HSE06 run on diamond cubic elemental silicon in Fd3̄m, C-vacancy complex, charge -1, spin 1/2, about Cs symmetry, nucleus: Si with 4 Si at 2.36 Å, 3.8 Å from the atom with the most spin (remark: the isotropic part lacks core polarization) finished: ²⁹Si Fermi contact term = -27.6 MHz, anisotropic part b of the silicon-29 hyperfine interaction (where A∥ = a + 2b) = -4.76 MHz